Simulation summary

thermal ALD cycle Ir(acac)(CO)₂ / purge / H₂O / purge for Ir on Ir(211), doses: 10 Pa for 2 s then 100 Pa for 10 s, with 5 s purges, acac: acetylacetonate
functional: a mean-field microkinetic model on RPBE//rev-vdW-DF2 (worse than guessing on published processes)
remark: this model missed its lab check; every site acts as a step edge in the model; the precursor already loosens a ligand as it lands; the model has no sink for the precursor's carbon, so any that stays limits growth; self-limited growth, with solid C favoured
net Ir growth per cycle (200 °C): 0.26 atoms/nm²